DFT results

* MoWTaC₃ [R3, No. 146]: DFT-PBEsol basal-plane ρλ 10.62 10⁻¹⁶ Ω m², ρλ along the c-axis 11.18 10⁻¹⁶ Ω m², Poisson's ratio from the Hill-averaged bulk and shear moduli 0.244, longitudinal sound speed in the polycrystalline material 7.111 km s⁻¹, isotropic aggregate VS 4.139 km s⁻¹, Debye temperature ΘD from the average sound velocity 623.0 K
* CdZr2N [R3m]: DFT-r2SCAN basal-plane ρλ 14.42 10⁻¹⁶ Ω m², ρλ along the c-axis 23.43 10⁻¹⁶ Ω m²
* AgPt [P-3m1, No. 164], on the lattice of AuAg: DFT-PBEsol basal-plane ρλ 7.124 10⁻¹⁶ Ω m², ρλ along the c-axis 16.97 10⁻¹⁶ Ω m²
* NiPt₂W [I4/mmm, No. 139]: DFT-r2SCAN basal-plane ρλ 9.766 10⁻¹⁶ Ω m², ρλ along the c-axis 18.69 10⁻¹⁶ Ω m²
* CdB [R-3m, No. 166], on the lattice of MgB: r²SCAN+rVV10 basal-plane ρλ 8.873 10⁻¹⁶ Ω m², ρλ along the c-axis 10.78 10⁻¹⁶ Ω m²
* gallium(III) arsenide (GaAs) [P6₃/mmc, No. 194], on the lattice of AlAs: DFT-r2SCAN basal-plane ρλ 12.78 10⁻¹⁶ Ω m², ρλ along the c-axis 9.080 10⁻¹⁶ Ω m²
* NiAs-type TiAs [P63/mmc], at 4 GPa: DFT-PBEsol basal-plane ρλ 16.60 10⁻¹⁶ Ω m², ρλ along the c-axis 8.912 10⁻¹⁶ Ω m²
* CaSr [R-3m, No. 166], on the lattice of BaCa: SOGGA11 basal-plane ρλ 15.10 10⁻¹⁶ Ω m², ρλ along the c-axis 15.63 10⁻¹⁶ Ω m²
* silver gallium ditelluride (AgGaTe₂) [R-3m, No. 166], on the lattice of InGaTe2: DFT-PBEsol basal-plane ρλ 11.41 10⁻¹⁶ Ω m², ρλ along the c-axis 12.88 10⁻¹⁶ Ω m²
* Zn₂IrAg [I-4m2, No. 119]: DFT-r2SCAN basal-plane ρλ 12.40 10⁻¹⁶ Ω m², ρλ along the c-axis 7.913 10⁻¹⁶ Ω m²
* AlAu₂Zn [P4/mmm, No. 123]: DFT-PBEsol basal-plane ρλ 9.662 10⁻¹⁶ Ω m², ρλ along the c-axis 10.83 10⁻¹⁶ Ω m²
* NiTaSi [F-43m, No. 216], +1% biaxial strain in the (001) plane: DFT-r2SCAN basal-plane ρλ 9.501 10⁻¹⁶ Ω m², ρλ along the c-axis 9.583 10⁻¹⁶ Ω m², strain energy 2.713 meV per atom, average in-plane stress (σxx + σyy)/2 (tensile > 0) 2.908 GPa